DFT results

Within B1WC, Se(Te) in TlMgKSiTe4 in I222 (1 in 16) is found to have a computed maximum gap around the Fermi energy of 2.489 eV and a computed electronic gap between occupied and empty levels of 2.489 eV.